Calculated properties

A Zn atom (neighbours O at 1.91, 1.96 and 2.07 Å; H at 1.59 Å; nearest metal Zn at 2.85 Å; 1.59 Å from the defect) at an O vacancy holding one H (charge -1; as H on metal; the missing O was bonded to 1 Ga and 2 Zn; nearest metals Zn at 1.6 Å, Ga at 1.7 Å, Zn at 2.1 Å, Zn at 2.8 Å and Zn at 3.7 Å) in amorphous InGaZnO4 with a low mass density of 5.24 g cm⁻³ was studied in LAK ΔSCF on r2SCAN geometries (remark: not checked against measurements; a learned potential made the glass; it may ionize in a larger cell; metals trap two of the electrons, and in HSE06 such forms are almost never as stable as charge +1; without the cell's charged background, about 0.2 eV higher per unit of positive charge), where its core-level Zn 2p binding-energy shift (relative to its element's mean in the defect-free film) equals -0.28 eV.